DFT results

r²SCAN+U and HSE06 predicts that monoclinic V₂(SO₄)₃ [C2/c] has an optical dielectric constant of 3.13, a vibrational part of the static dielectric constant of 5.73, a refractive index n of 1.77, an optical anisotropy Δn of 0.061, a reflectivity below the band gap of 0.077 and an electronic polarizability of 19.8 Å³ per formula unit.
PBEsol+U gives monoclinic MgMnTi(PO₄)₃ [Cc] a largest longitudinal component of the piezoelectric stress tensor in any direction of 0.36 C m⁻², a maximum d33 over all directions of 2.7 pC/N, a highest shear-mode piezoelectric charge coefficient of 3.7 pC/N, an absolute hydrostatic piezoelectric constant dh of 1.8 pC/N, a longitudinal piezoelectric g constant maximised over direction of 28.2 mV m/N and a maximum k_t² of 0.8 %.